Computed values

With hybrid DFT (HSE06), we obtain for a neutral Ir vacancy in Y2IrIn (space group P4/mmm) (32-atom cell) a density of states within about 0.4 eV of the Fermi level of 0.421 states/eV per atom.
With hybrid DFT (HSE06), we obtain for a neutral C interstitial defect in Ge2Hf2Ti (space group P4/mbm, no. 127) (30-atom simulation cell) a density of states within about 0.4 eV of the Fermi level of 0.466 states/eV per atom.
Calculations on a neutral missing Tc atom in F6LiTc (space group Fm-3m, no. 225) (32-atom simulation cell) with DFT (PBEsol) yield a density of states within about 0.4 eV of the Fermi level of 1.431 states/eV per atom.
Calculations on a neutral missing Hf atom (13-fold site) in Hf6MnSn2 (space group P-62m, no. 189) (27-atom simulation cell) with DFT (PBEsol) (remark: doubtful: the average over energy may be far from the value at the Fermi level itself, and can even change the other way) yield a density of states within about 0.4 eV of the Fermi level of 0.880 states/eV per atom.
With hybrid DFT (HSE06), we obtain for Ir3Zn7 (space group P-1, no. 2) a density of states within about 0.4 eV of the Fermi level of 0.219 states/eV per atom.
With DFT (PBEsol), we obtain for CoLa2NNi (space group P4/mmm, no. 123) a density of states within about 0.4 eV of the Fermi level of 0.636 states/eV per atom.
With HSE12s, we obtain for Ru substituting for Ti (15-fold site) in Ti5Si3 (space group P63/mcm) (1 in 20) a density of states within about 0.4 eV of the Fermi level of 0.511 states/eV per atom.
Calculations on N at the S position (site 1 of 2) in S2SeSiY4 (space group P2/m, no. 10) (25% N doping) with DFT (r2SCAN) yield a density of states within about 0.4 eV of the Fermi level of 0.294 states/eV per atom.
With hybrid DFT (HSE06), we obtain for La2RhCo3As4 (space group C222) a density of states within about 0.4 eV of the Fermi level of 0.373 states/eV per atom, a spin polarisation near the Fermi level of -6.04 % and a largest spin moment on one atom of 1.843 μB.
Calculations on Cu2Ga7Y3 (space group C2/m, no. 12) with DFT (r2SCAN) yield a density of states within about 0.4 eV of the Fermi level of 0.296 states/eV per atom.
Calculations on a neutral missing Ga atom (next to 8 Ga, 2 Hf and 2 Zr) in ordered Hf0.5Zr0.5Ga3 (space group P4/mmm, no. 123) (32-atom simulation cell) with DFT (r2SCAN) yield a density of states within about 0.4 eV of the Fermi level of 0.346 states/eV per atom.
Calculations on a neutral missing Ge atom in ordered Hf0.5Zr0.5Ge (space group R-3m, no. 166) (52-atom simulation cell) with SCAN+rVV10 yield a density of states within about 0.4 eV of the Fermi level of 0.270 states/eV per atom.
With DFT (PBEsol), we obtain for a neutral missing Ti atom (6-fold site) in Si2Ti3 (space group P4/mbm, no. 127) (30-atom simulation cell) a density of states within about 0.4 eV of the Fermi level of 0.821 states/eV per atom.
With r²SCAN+D3(BJ), we obtain for Ga substituting for Zn in LaAu4ZnAl2 (space group R-3m) (1 in 4) a density of states within about 0.4 eV of the Fermi level of 0.381 states/eV per atom.
With r²SCAN+D3(BJ), we obtain for S4Se2Sn2Ta (space group P1, no. 1) a density of states within about 0.4 eV of the Fermi level of 0.217 states/eV per atom.
With optB88-vdW, we obtain for CuGe2La2Pd (space group P-6m2, no. 187) a density of states within about 0.4 eV of the Fermi level of 0.632 states/eV per atom.